First-principles data

DFT (r2SCAN) gives an O atom (bonded to 2 In and 1 Ga; 2.91 Å from the defect) at interstitial H (charge +1; as a hydroxyl; nearest metals In at 2.6 Å, In at 2.6 Å, Ga at 2.8 Å, Zn at 3.4 Å and In at 3.5 Å) in InGaZnO4 (amorphous, low density, 4.75 g/cm³) (remark: such values missed their lab check; a learned potential made the glass) a ¹⁷O quadrupole coupling constant (C_Q) of 5.16 MHz and a η_Q of 0.16.